Computed values

The Sc_Hf-Si_Hf associate in ferroelectric orthorhombic hafnium(IV) oxide (charge -2, C1 symmetry, local vibrational mode: the only one, mainly a stretch of O-Si) was studied in HSE06 at r²SCAN's lattice (remark: its lab check passed, but had no case like this; may lie within the host's longitudinal optical band), where its harm. freq. equals 840 1/cm.

Within PBEsol, the band of the antisymmetric C-H stretch of CH2 bonded to two C (mixed with the antisymmetric C-H stretch of CH2 bonded to C and Si; antisymmetric C-H stretch of CH3 bonded to C; one mode per cell) at the reacting site after the step O-H* + Si(nPr)Cl3 → O-Si(nPr)Cl2* + HCl on α-Al2O3(0001) (hydroxylated, bridging OH: 15.3 nm⁻²) (1.4 nm² cell) (remark: not checked against measurements; the product may have lower forms) is found to have an IR intensity per cell with the field normal to the surface of 4.6 km/mol.

The reaction Y(hfac)* + 2 F* → YF2(hfac)(g) at the added Y atom (originally bonded to 6 F) on YF3(010) with one added YF3 unit (1.66 nm² cell) was studied in RPBE//r²SCAN+rVV10 (remark: not checked against measurements), where its energy to desorb the etch product equals 1.34 eV.

Within r²SCAN with HSE06 band edges, the point defect Gd_Cd in zinc-blende cadmium monosulfide (space group F-43m) (with the pure elements as reservoirs) (remark: the guest's 4f shell is frozen; not checked against measurements) is found to have a formation energy (E_F = E_g/2) of -3.36 eV and an equilibrium charge state for a mid-gap Fermi level of 1 e.

Within DD-r²SCAN, the point defect Pt_Mg in rock-salt magnesium monoxide (net spin 2 μB at charge 0 and 1 μB at charge -1) is found to have a ΔQ in the one-dimensional configuration coordinate diagram (0/-1) of 1.97 amu^½ Å and a largest atom displacement on changing charge state, 0/-1 of 0.23 Å.

the (22-47) twin boundary of TaN with the WC structure was studied in r2SCAN (remark: not checked against measurements; a lower structure may exist), where its interfacial energy of the grain boundary equals 3.047 J/m2.

the reaction Ru(CO)5* → Ru(CO)4* + CO* on Al-terminated RuAl(100) whose surface already holds 5.0 C2H5 per nm² (1.61 nm² cell) was studied in harmonic transition-state theory on optB88-vdW//rev-vdW-DF2 (remark: the same calculation in rev-vdW-DF2 missed its lab check on clean surfaces' barriers; may be too fast, as any rise to the separated fragments isn't counted), where its decadic logarithm of the forward rate coefficient in s⁻¹ at 200 °C equals 0.3, its decadic logarithm of the forward rate coefficient in s⁻¹ at 300 °C equals 2.5, its decadic logarithm of the forward rate coefficient in s⁻¹ at 400 °C equals 4.1 and its log10 of the probability of reaction per impinging gas molecule at 300 °C, provided the layer does not block it equals -11.9.

a free-standing (110) film of 8 cation layers cut from tetragonal (P42/nmc) ZrO2 (indexed on a 3.6 × 3.6 × 5.2 Å cell, with 2 H2O taken up on each face per 26 Å² cell) was studied in HSE06 on r²SCAN+rVV10 geometries (remark: not checked against measurements; the bare film is only metastable; sensitive to the arrangement of H), where its ionisation energy minus that of the adsorbate-free film (taken from the bulk valence band edge, mean of both sides) equals -2.08 eV.

Within r²SCAN on HSE06 geometries, the O_N-Zr_Al associate in w-aluminium nitride (charge -1, spin 1/2, about Cs symmetry, nucleus: Al with 3 N at 1.93 to 1.96 Å, 2.7 Å from the atom with the most spin) (remark: the isotropic part lacks core polarization) is found to have a ²⁷Al isotropic hyperfine coupling constant of -107 MHz and a ²⁷Al dipolar hyperfine coupling b (A_∥ = a_iso + 2b) of -6.53 MHz.

CO-precovered Ru(0001) (3.9 CO per nm²) with adsorbed Ru(CO)4 (1.02 nm² cell) was studied in RPBE//rev-vdW-DF2 (remark: the same calculation in rev-vdW-DF2 missed its lab check on clean surfaces; a ligand is bound by another atom than usual; an adsorbed state may be short-lived; it may split as it lands), where its change in adsorption energy relative to the clean surface (positive = weaker binding) equals 0.50 eV.

Within ωB97M-V/SMD//B3LYP-D4, water-induced Sc–O bond scission in aqueous ScF2(H2O)-OSc(OH)2(H2O) (a molecular model of Sc2O3) (3 further explicit waters, in pure water, hydrolysis) (remark: this method missed its lab check; includes the metal's uptake of water; the metal may hold too few waters; forms with a further bridge, which can be much lower, were left out) is found to have a reactant-complex free energy at 25 °C, referenced to the free reactants of -96.3 kJ/mol, a ΔG_TS relative to the free reactants for Sc–O bond scission at 25 °C of -45.7 kJ/mol and a Gibbs free energy change from the separated reactants to the product complex at 25 °C of -62.9 kJ/mol.

The reaction Se-Se + H2S → Se-SH + H-Se of one molecule with one Se-Se bond in GeSe2 (amorphous) (at one 2.35 Å bond picked as typical, with the attacked Se bonded to 1 Se and 1 Ge, and the leaving Se to 1 Se and 1 Ge at an angle of 94° to the bond) was studied in rev-vdW-DF2 on r²SCAN+rVV10 geometries (remark: not checked against measurements; a learned potential made the glass), where its relative energy ΔE of the reactant complex (free gas + empty glass = 0) equals -0.37 eV.

the reaction Rh(hfac)(CO)2(g) + 3 O3(g) + 9/2 H2(g) → Rh(s) + CF3CHO(g) + CO2(g) + 3 CO(g) + 3 O2(g) + CH4(g) + H2O(g) + 3 HF(g) (hfac: hexafluoroacetylacetonate) was studied in rev-vdW-DF2 (remark: this method missed its lab check, putting depositions too far uphill), where its reaction energy (electronic) equals -10.27 eV, its ΔG at 200 °C with each gas at 1 bar equals -13.59 eV, its ΔG at 300 °C with each gas at 1 bar equals -14.37 eV and its ΔG at 400 °C with each gas at 1 bar equals -15.13 eV.

the reaction AlH3(N(CH3)3)* → AlH3* + N(CH3)3* on Al/Co-terminated CoAl(110) precovered with 3.3 PF3 per nm² (0.91 nm² cell) was studied in harmonic transition-state theory on optB88-vdW//rev-vdW-DF2 (remark: the same calculation in rev-vdW-DF2 missed its lab check on clean surfaces' barriers; no saddle, and the path may rise further; may be too fast, as any rise to the separated fragments isn't counted), where its decadic logarithm of the forward rate coefficient in s⁻¹ at 200 °C equals 4.0, its decadic logarithm of the forward rate coefficient in s⁻¹ at 300 °C equals 5.9, its decadic logarithm of the forward rate coefficient in s⁻¹ at 400 °C equals 7.2 and its log10 of the probability of reaction per impinging gas molecule at 300 °C, provided the layer does not block it equals 0.0.

the reaction CH3OH* → CH2OH* + H* on Ir(111) precovered with 3.1 acac per nm² (1.61 nm² cell, acac: acetylacetonate) was studied in optB88-vdW//rev-vdW-DF2 (remark: the same calculation in rev-vdW-DF2 missed its lab check on clean surfaces' barriers; the layer has a lower arrangement that the search missed; the search may have missed a lower arrangement of the layer), where its activation energy from the adsorbed reactant equals 1.38 eV and its apparent activation energy relative to the gas-phase reactant equals 0.87 eV.

Within rev-vdW-DF2 on r²SCAN+rVV10 geometries, one N2 molecule in TiSi2O6 (amorphous) (remark: not checked against measurements; a learned potential made the glass) is found to have a permeation energy barrier ΔE_perm (top of the easiest pathway through the glass, with the free gas as zero), median value for 5 cells of 1.19 eV and a diffusion energy barrier ΔE_diff (top of the easiest pathway through the glass, with the lowest-energy site as zero), median value for 5 cells of 1.46 eV.

Within harmonic transition-state theory on optB88-vdW//rev-vdW-DF2, the reaction Mo(C2H5)Cp2Cl* → Mo(C2H4)Cp2Cl* + H* on Mo(110) (remark: the same calculation in rev-vdW-DF2 missed its lab check on barriers; an adsorbate's ring lies on the surface, and has nearly left its metal; the barrier may be far too high, as the path may not begin at the reactant's lowest pose) is found to have a decadic logarithm of the forward rate coefficient in s⁻¹ at 200 °C of 8.6, a decadic logarithm of the forward rate coefficient in s⁻¹ at 400 °C of 9.9 and a log10 of the reverse reaction rate per site in s⁻¹ at unit coverages and 300 °C of -0.2.

Within RPBE on rescaled rev-vdW-DF2 geometries, Pd_Ta in TaSi2(10-12) (Si-terminated, site depth 3.3 Å) (remark: the same calculation in rev-vdW-DF2 missed its lab check on pure metals) is found to have a Pd-for-Ta substitution energy vs. solid palladium and tantalum of 1.37 eV and an E_seg (vs. equivalent site 4.2 Å deep, negative when this site is preferred) of -0.44 eV.

Within HSE06 on r²SCAN+rVV10 geometries, ZrO2:(La,W) in the polar Pca2₁ phase, on 6.25% and 3.12% of cation sites respectively (stress-free, one quasi-random Zr29La2WO64 cell, lowest unconstrained path found for polarization reversal in 32 formula units) is found to have a calculated band gap (at the transition state) of 4.5 eV.

Within rev-vdW-DF2, the band of the O-H stretch of weakly hydrogen-bonded OH bonded to Si (2 modes per cell) at the reacting site after the step O-H* + HfCl4 → O-HfCl3* + HCl on Si0.5Ge0.5(100) with every dimer's Si capped by OH and its Ge by H, the OH groups on alternate sides of the row (1.2 nm² cell) (remark: one random arrangement of the alloy; the product may have lower forms) is found to have a harmonic freq. (intensity-weighted avg.) of 3627 1/cm.

An O atom (bonded to 2 In and 2 Zn; 3.00 Å from the defect) at an O vacancy holding two H (charge 0; as two H on metals; the missing O was bonded to 2 In and 2 Zn; nearest metals Zn at 1.9 Å, In at 2.2 Å, In at 2.5 Å, Zn at 2.7 Å and Zn at 3.6 Å) in non-crystalline In-Zn oxide of metal composition In:Zn = 1:5 was studied in LAK on r²SCAN geometries (remark: such values missed their lab check; a learned potential made the glass), where its ¹⁷O quadrupolar coupling constant C_Q equals 2.49 MHz.

Within LAK with a full core hole on r²SCAN geometries, an O atom (neighbours Ga at 1.85 Å (which has 5 O), In at 2.11 Å (6 O), In at 2.20 Å (6 O)) in amorphous multicomponent oxide with In, Ga and Zn cations in a mole ratio of 3:2:1 (defect-free, quenched sample 7, 1 eV broadening, energy scale calibrated to ZnO's measured peak) (remark: such values missed their lab check; a learned potential made the glass) is found to have an O K-edge absorption threshold (taken at a cross-section of 0.25 Mb) of 531.41 eV, a normalized first moment of the O K-edge XAS spectrum over 528–548 eV of 538.57 eV, a location of the 1st of 3 maxima in the O K-edge absorption cross-section of 534.0 eV, an energy of the 2nd of 3 peaks in the O K-edge XANES of 535.8 eV and a hν at O K-edge XAS peak 3 of 3 of 538.4 eV.

An ordered monolayer of the phosphonic acid C11H25O4P (R-PO(OH)2 → RPO3H* + ½ H2, R = 11-hydroxyundecyl) on bare Pt(111) (5 molecules per nm², 1 per cell) was studied in BEEF-vdW on rev-vdW-DF2 geometries (remark: this kind of calculation missed its lab check; such changes were mostly too negative; includes a rearrangement of the surface), where its ΔΦ equals -1.74 eV.

a silicon vacancy (V_Si) in the vicinity of the Si(001)-Al2O3 interface (8.6 Å into the Si from interface 2, the lower (001) face of Si against Al2O3, at a site bonded to 4 Si, Fermi level at the VBM of Si, against Si) was studied in r2SCAN (remark: one site in one model; not converged with the cell's size; not checked against measurements), where its formation energy for a defect charge of -3 equals 6.18 eV.

An O atom (bonded to 4 Zn at 1.88 to 2.12 Å) in non-crystalline In-Zn oxide of metal composition In:Zn = 1:2 (defect-free, quenched sample 3) was studied in LAK on r²SCAN geometries (remark: such values missed their lab check; a learned potential made the glass), where its ¹⁷O quadrupolar coupling constant C_Q equals 1.98 MHz.

Within r²SCAN+rVV10, the reaction Si-O + H2S → Si-SH + H-O of one molecule with one Si-O bond in fluorinated silicate glass (SiOF) containing 7 at.% F (Si36F8O68 cell) (at one 1.61 Å bond picked as typical, with the attacked Si bonded to 4 O, and the leaving O to 2 Si at an angle of 168° to the bond) (remark: the glass is a bond-switching model; rough, as the saddle's unstable mode wasn't resolved) is found to have a zero-point energy (ZPE) contribution to the transition state energy, referenced to the isolated molecule and the empty glass of 0.11 eV.

Within DLPNO-CCSD(T)/CBS//B3LYP-D4 plus ωB97M-V/SMD solvation, Al-P bond oxidation in an aqueous medium with H2O2 as the oxidizing agent (AlP represented by an AlCl2(H2O)-PH2 cluster) (3 further explicit waters, etchant at 1 mol/L, multistep oxidation) (remark: this method missed its lab check; the change with temperature is unreliable; the metal has fewer neighbors than in many solids, so may react far more easily than its film; the metal may hold too few waters; ωB97M-V's barriers on metals are below measured ones) is found to have a log₁₀(k_TST/s⁻¹) per bond (80 °C, [etchant] = 1 M) of 3.0.

Within RPBE on rescaled r²SCAN geometries, a free-standing 0.59 nm thick (001) film of TaAs (space group I41md) (4 atomic layers, unlike faces with the top one Ta-terminated, with 8.4 F atoms/nm² adsorbed in an ordered layer on the top face, 300 K, current along the less conductive in-plane <100> axis) (remark: not checked against measurements) is found to have a G_ball/W of 3.21 G₀/nm, a conductance per unit cross-section in the ballistic limit of 0.420 ×10¹⁵ S/m², a Sharvin conductance per unit area relative to the bulk value of 10.4, a relative conductivity σ/σ_bulk (constant-τ approximation, same τ for both) of 6.34 and a ballistic conductance ratio G/G_clean (same crystallographic direction) of 0.961.

near-interface Ge dangling bond (Ge_3 back-bonds) with added OH, HfO2 on Ge(001) (0.4 Å into the Ge from interface 1, the upper (001) face of Ge against HfO2) was studied in HSE06 (remark: one site in one model; the site was built around H, so may be tight; a lower structure may be missing; the passivant also bonds to other atoms; includes a wider rearrangement of the stack; not checked against measurements), where its energy of the passivation reaction with O2 and H2 molecules as atom reservoirs, Fermi level at the mid-gap of Ge, exothermic < 0 equals -2.66 eV and its passivation energy with H2O, releasing 1/2 H2 (negative if exothermic, Fermi level at Ge midgap) equals -0.05 eV.

Within r2SCAN, the La_Hf-Ti_Hf associate in hafnium zirconate (HfZrO4) (space group Pc) (polar orthorhombic phase, Hf and Zr in alternate (001) planes, charge -1, atom: O with 1 Ti at 1.81 Å, 1 Zr at 2.22 Å and 1 La at 2.44 Å, 1.8 Å from the defect) is found to have a QTAIM atomic charge of O in the ground state of -1.21 e and an O Bader charge variation ΔQ with respect to the perfect lattice of 0.11 e.

Within HSE06 on r²SCAN+rVV10 geometries, monoclinic (P21/c) Hf0.75Zr0.25O2 with uncompensated vacancies on 6.25% of the O sites (stress-free, one quasi-random Hf24Zr8O60 cell) (remark: not checked against measurements) is found to have a calculated band gap (counting any defect levels) of 1.6 eV.

Within DD-PBE0, a single F-for-O substitution in amorphous-phase Ga2O3 (at an O site originally bonded to Ga at 1.82 Å, Ga at 1.91 Å, Ga at 1.95 Å) (remark: a learned potential made the glass; not checked against measurements; one site in one model) is found to have a Fermi level, counted upwards from the conduction band minimum, at which the ion takes two electrons and parts into a neutral O vacancy and a distant ion (charge +1) of -0.33 eV.